With r2SCAN meta-GGA, we obtain for a-Al2O3 covered by crystalline Nb3Ru (remark: a learned potential made the glass) a work function of the metal surface exposed by separating the interface of 4.399 eV and an unrelaxed W_sep of 2.659 J m⁻².
Calculations on Sr3La on amorphous Al2O3 with r2SCAN meta-GGA (remark: a learned potential made the glass) yield a work function of the metal surface exposed by separating the interface of 2.523 eV.
Calculations on a-HfSiO4 covered by crystalline AgCd with r2SCAN meta-GGA (remark: a learned potential made the glass) yield a work function of the metal surface exposed by separating the interface of 4.381 eV and an unrelaxed W_sep of 0.259 J m⁻².
Calculations on a-HfO2 covered by Mg with r2SCAN meta-GGA (remark: a learned potential made the glass) yield a work function of the metal surface exposed by separating the interface of 3.576 eV.
Calculations on crystalline Nb3AlN4 on amorphous Al2O3 with 2 O/nm² between them with r2SCAN meta-GGA (remark: a learned potential made the glass) yield a work function of the metal surface exposed by separating the interface of 4.490 eV and an unrelaxed W_sep of 3.330 J m⁻².
Calculations on a-HfO2 covered by Pt3Mo with r2SCAN meta-GGA (remark: a learned potential made the glass) yield a work function of the metal surface exposed by separating the interface of 4.889 eV and an unrelaxed W_sep of 1.799 J m⁻².
With r2SCAN meta-GGA, we obtain for a-HfO2 covered by crystalline Ti3HfC4, interfacial oxygen 4.5 nm⁻² (remark: a learned potential made the glass) a work function of the metal surface exposed by separating the interface of 4.961 eV.
With r2SCAN meta-GGA, we obtain for a-ZrO2 covered by largely disordered Cu3Zr, interfacial oxygen 7 nm⁻² (remark: a learned potential made the glass) a work function of the metal surface exposed by separating the interface of 4.343 eV.